Calculated properties

We ran PBEsol on scandium-site niobium in C15 ScIr<sub>2</sub> (1 in 8) (remark: doubtful: the average over energy may be far from the value at the Fermi level itself, and can even change the other way) and found that its density of states within about 0.4 eV of the Fermi energy is 0.838 states/eV per atom.
We ran HSE06+D3 on orthorhombic S1 Te1 W1 (#51) and found that its calculated band gap is 1.30 eV.